DFT-r2SCAN gives hexagonal Mg₃Rh₃CuGa₂ (P-62m, no. 189) a bare conduction-electron plasma energy Ep of 5.00 eV, a smallest eigenvalue of the unscreened plasma frequency tensor of 4.34 eV, a lowest plasmon energy of 14.39 eV, a plasmonic quality factor −ε1/ε2 at 633 nm of 0.19, a solar absorptance αs (opaque) of 41 % and a T_lum (film thickness 10 nm) of 33 %.
r2SCAN+rVV10 shifted to the HSE06 gap gives orthorhombic TlAlCl₄ (Pnma, no. 62) a n∞ of 1.78, an electronic contribution to the dielectric constant of 3.15, a 589 nm refractive index of 1.81, a long-wavelength birefringence of 0.035, a refractive-index anisotropy at 589 nm of 0.038 and an Abbe number of 36.
r2SCAN+rVV10 gives stannite Cu₂ZnSiTe₄ a magnitude of the Zn quadrupole coupling constant of 3.90 MHz, a max. NQR freq. (Zn) of 1.17 MHz, a principal component of the electric field gradient at the silicon site of 0.132 ×10²¹ V/m², a (Vxx − Vyy)/Vzz at the Si site of 0.00, a principal component of the electric field gradient at the tellurium site of 40.3 ×10²¹ V/m² and a (Vxx − Vyy)/Vzz at the Te site of 0.45.
DFT-HSE06 gives monoclinic Cu₂VO₃(AsO₄) (Cm, no. 8) a theoretical band gap of 3.63 eV.